When the dissociation of adsorbed CH3OH to adsorbed CH3 and OH on the Ir(111) surface with CO preadsorbed at a coverage of 7.8 nm⁻² (slab area 1.03 × 10⁻¹⁴ cm² per cell) is calculated with r²SCAN+rVV10//rev-vdW-DF2 (remark: the same calculation in rev-vdW-DF2 missed its lab check on clean surfaces' barriers; the layer rearranges into a higher form than its reference, and a lower one may exist; a lower path, on which other bonds change too, may exist), the activation barrier relative to the adsorbed reactant is 2.31 eV, the reverse barrier referenced to the products adsorbed separately is 2.01 eV, the transition-state energy relative to the gas-phase reactant is 1.66 eV and the ΔETS relative to the clean surface (gas-phase reference for both) is 0.25 eV.

When a substrate-free ZrO2 film 5 cation layers thick, cut parallel to the (101) plane of the tetragonal P42/nmc crystal (indices w.r.t. 3.6×3.6×5.2 Å cell, O swapped for 2 F on both sides, 4× per side per 45 Å²) is calculated with PBEsol on r²SCAN+rVV10 geometries (remark: not checked against measurements; it may have no barrier to the lower form; only metastable), the specific surface energy (mean of both faces, relative to the crystal and free HF and H2O at 0 K) is -0.84 J/m2, the ΔE vs. bulk m-phase (P21/c) and free HF and H2O at 0 K is -158.8 meV per cation and the absolute vacuum-level difference between the two surfaces is 0.02 eV.

When cyclo[CH2CH2CH2CH2CH2] adsorbed on Mo/Si-terminated tetragonal MoSi2(110) is calculated with rev-vdW-DF2 (remark: this method missed its lab check on binding energies), the Gibbs adsorption energy within the harmonic approximation at 200 °C and 10 Pa is 0.54 eV, the Gibbs adsorption energy within the harmonic approximation at 300 °C and 10 Pa is 0.78 eV and the Gibbs adsorption energy within the harmonic approximation at 400 °C and 10 Pa is 1.02 eV.

We ran RPBE//rev-vdW-DF2 on the reaction O2* → 2 O* on Rh(111) precovered with 1.3 hfac per nm² (1.57 nm² cell, hfac: hexafluoroacetylacetonate) and found that its activation barrier relative to the adsorbed reactant is 0.11 eV and its reverse barrier referenced to the products adsorbed separately is 2.54 eV.

When an Al atom (bonded to 4 O at 1.77 to 1.88 Å; 2.0 Å from the defect's centre; 2.8 Å into the amorphous Al2O3 from the interface at the Ga face (0001) of Al0.25Ga0.75N) at an O vacancy (charge +1; spin moment 1 μB; 3.0 Å into the amorphous Al2O3 from the interface at the Ga face (0001) of Al0.25Ga0.75N) in a stack of Al2O3/Al0.25Ga0.75N(0001) is calculated with PBEsol ΔSCF on HSE06 geometries (remark: atoms' shifts narrowly missed their lab check; one small model of the interface; the glass has partly ordered; the mean of any spin-split line; the frozen core made Al's shifts 12% off in test molecules; includes this model's interface dipole), the Al 2p BE shift (reference: mean line position inside defect-free Al0.25Ga0.75N) is 0.73 eV.

We ran DFT (PBEsol) on polar orthorhombic Hf0.5Zr0.5O2 (space group Pca2_1) with 6.25% of the cations replaced by Y and 3.12% by W (no applied stress, Zr15Hf14Y2WO64 quasirandom supercell (one configuration), homogeneous reversal via polar-spacer layer interchange) (remark: not checked against measurements) and found that its energy barrier for polarization reversal is 44.6 meV per formula unit, its ΔE between final and initial polarization states, E_final − E_initial, with dopants kept on their original sites is 0.3 meV per formula unit and its Ps = ΔP/2 along the c axis is 53.4 μC cm⁻².

When the etch step (*Si)(*SiH)2Si• + CH3Cl(g) → (*Si)(*SiH)2SiCl + CH3(g) (the dangling bond taking Cl from CH3Cl) on Si(110), with one H on each top Si atom (1.25 nm² cell) is calculated with r²SCAN+rVV10, the final-state length of the newly formed Si–Cl bond is 2.09 Å.

We ran r2SCAN meta-GGA on interstitial O near the interface of SiO2 on 4H-SiC(11-20) (0.8 Å into the amorphous SiO2 from interface 1, bonded to 2 Si at charge +1, bonded to 2 Si at charge -2, Fermi level at the VBM of 4H-SiC, against O2 molecules) (remark: one site in one model; its rebonding leaves an atom further out short of a bond; the defect moves or rebonds away from this site; its depth differs with its charge; not checked against measurements) and found that its formation energy, charge state -1 is 0.52 eV.

We ran rev-vdW-DF2 on r²SCAN+rVV10 geometries on a single P atom on free-standing monolayer 1H-MoS2 with two S vacancies, one per face, as close together as possible (at the penetration transition state) (remark: bonds of the sheet break open) and found that its net magnetic moment is 1 Bohr magnetons.

When Zr in place of one Ti atom 1.3 Å below the Al-terminated Al3Ti(110) surface is calculated with BEEF-vdW on rescaled rev-vdW-DF2 geometries (remark: the same calculation in rev-vdW-DF2 missed its lab check on pure metals), the E_sub (Zr replacing Ti, solid Zr and Ti as references) is -0.11 eV and the ΔE_seg (this site minus the equivalent site at 4.0 Å depth) is -0.03 eV.

When a bilayer of BiTeI (I-Bi-Te from the bottom) on BiTeI (Te-Bi-I from the bottom) with its upper layer shifted 5/6 of the cell's long diagonal from AbC CaB stacking (A/B/C lettering from the lowest plane up, upper case for anions, AbC AbC at a shift of 1/3) is calculated with r²SCAN+rVV10 (remark: not checked against measurements), the stacking energy relative to AbC AbC is 50.46 meV per unit cell and the interlayer spacing d (between the facing atomic planes) is 3.779 Å.

When the Si-O pair (Si_{In}–O_{P}) in cubic InP [F-43m] (charge 0, atom: Si with 1 O at 1.62 Å and 3 P at 2.28 to 2.37 Å, part of the defect) is calculated with HSE06 ΔSCF on r²SCAN geometries (remark: such values missed their lab check; one k-point can split like atoms by about 0.3 eV; the frozen core may make Si's shifts 10 to 20% too large), the Si 2p binding energy minus that of silicon substituting for indium in charge state +1 is -0.26 eV.

We ran RPBE on r²SCAN geometries on vacancy-mediated migration of Nb in TiSi [Pnma] (on the Ti site, paired with a V_Ti, axes b < c < a) (remark: not checked against measurements; activation energies built on it missed their lab check) and found that its energy barrier for migration parallel to [010] is 3.67 eV, its upper bound on the migration barrier for three-dimensional diffusion is 4.08 eV and its highest saddle-point energy for solute jumps, relative to the most stable solute–vacancy pair is 3.67 eV.

When the elementary step Si3H8* → SiH3SiH2SiH2* + H* on the Co/Si-terminated CoSi(100) surface precovered by 3.2 Me-amd nm⁻² (1.56 nm² cell, Me-amd: N,N'-dimethylacetamidinate) is calculated with harmonic transition-state theory on RPBE//rev-vdW-DF2 (remark: the layer rearranges into a lower form than its reference; the layer has a lower arrangement that the search missed), the log10 of the reverse rate constant in s⁻¹ at 300 °C, per site at unit coverages is 6.7.

We ran LAK on r²SCAN geometries on an O atom (bonded to 1 Ga and 3 Zn; 3.26 Å from the defect) at interstitial H (charge -1; as a hydroxyl; nearest metals Ga at 2.4 Å, Zn at 2.5 Å, Ga at 2.7 Å, Zn at 2.8 Å and Ga at 2.9 Å) in amorphous gallium-zinc oxide (2:1 Ga:Zn) (remark: such values missed their lab check; a learned potential made the glass; metals trap two of the electrons; includes a lasting rearrangement of the glass; the sign means little, as η is near 1) and found that its ¹⁷O QCC (C_Q) is -1.91 MHz.

We ran DD-PBE0 on HSE06 geometries on the Zn-W pair (Zn_{Ga}–W_{In}) in InGaZnO4 [P2/m] (Ga and Zn ordered in rows, charge 0, spin 1, on the In site with 6 O at a mean 2.19 Å, about Cs symmetry, nucleus: In with 6 O at 2.14 to 2.21 Å, 3.32 Å from the atom with the most spin, mean of 2 alike) (remark: sensitive to the k-mesh) and found that its ¹¹⁵In nuclear quadrupole coupling constant is 158 MHz and its site spin magnetisation (Voronoi-cell integration) is 0.020 electrons.

When the removal of one surface atom as SiCl(g) on monolayer-H-terminated 4H-SiC(000-1), one H per surface C atom, after adsorbing 2.0 HCl per nm² (periodic surface cell, 0.98 nm² in area) is calculated with r²SCAN+rVV10 (remark: not checked against measurements; a rebuilt layer, which a real surface needn't reach; an upper bound; on the hexagonally stacked one of this polytype's two terraces), the minimum removal energy over the sites sampled, any ligands coming from the surface is 8.83 eV.

When Pt on P's site in MoP [P-6m2] is calculated with PBEsol on r²SCAN geometries (remark: not checked against measurements), the solution energy of Pt relative to bulk Pt and bulk P is 3.20 eV.

When a Si dangling bond (backed by three O) with added S near the interface of SiO2 on Si0.75Ge0.25(001) strained to Si (depth in a-SiO2 = 3.6 Å, relative to interface 2) is calculated with HSE06 hybrid DFT (remark: one site in one model), the integrated spin density in charge state -1 is 0.00 Bohr magnetons, the nearest-neighbour distance of the S atom (S–Si), q = -1 is 2.009 Å and the IAO charge on the sulfur atom (q = -1) is -0.80 e.

When the band of the bend of OH bonded to In (mixed with the torsion of OH bonded to Si; the lower in wavenumber of 2 such; one mode per cell) at the reacting site after the step In-O-H* + HfCl4 → In-O-HfCl3* + HCl (earlier: InMe3 binds at O-H and loses Me as CH4, then H2O replaces the grafted group's Me with OH, releasing CH4 (twice)) on SiO2(101) (α-cristobalite, 4.9 single silanols/nm²) (computational cell 1.6 nm² in area) is calculated with r²SCAN+rVV10 (remark: the product may have lower forms), the contribution of the assigned motion to the band is 49 %.

When TS2 of the H2O2-mediated V-O bond cleavage in water for the V2O5 model cluster VO(OH)2-OVO(OH)2, with no O-O cleavage in H2O2 (3 further explicit waters, etchant at 1 mol/L, a path on which the metal first binds the new group; at this point: H transfer) is calculated with B3LYP-D4/C-PCM, the magnitude of the imaginary frequency ν‡ is 594 cm-1.

We ran r²SCAN+rVV10 on rev-vdW-DF2 geometries on an ordered monolayer of C6H6O (R-OH → RO* + H*, R = phenyl, H* on a surface anion) on pristine (110) surface of rutile SnO2 (surface density 4.66 molecules per nm², 2 in each cell) (remark: not checked against measurements; sensitive to the slab's thickness) and found that its per-molecule reaction energy ΔEr (from the uncoated surface and gaseous reactant, ΔEr < 0 favorable) is -1.87 eV.

We ran PBEsol at r²SCAN's lattice on a vacancy of Al next to interstitial H in zinc-blende AlAs [F-43m] (charge -2, C3v symmetry) and found that its H–As bond length at the defect (64-site supercell, single k-point) is 1.539 Å.

When antipolar orthorhombic Pbca HfO2 with cation fractions of 6.25% lanthanum and 6.25% tantalum (lattice-matched to the polar phase's (001) plane under +2% biaxial strain, own minimum-energy orientation, cation disorder from a single Hf28La2Ta2O64 SQS) is calculated with r²SCAN+rVV10, the average effective coordination number of O is 3.3 and the mean bond length of oxygen atoms is 2.147 Å.